Task: estimate the r²SCAN result for LaBaTe4 (101) (Pmma, no. 51).
Answer: γ_surf 0.3 J/m^2

Q: What does r²SCAN give for CuHf2Ge4 (Cmcm, no. 63)?
A: The mean E_vac for a set of vacancies is 1.04 eV.

Q: What does r²SCAN give for Ba16Al31AsO64 (P1)?
A: The ΔEf is -3.3 eV/atom.

Task: estimate the r²SCAN result for AgSr2Ge2 (C2/m, no. 12).
Answer: magnetic moment 0.0 Bohr magnetons per atom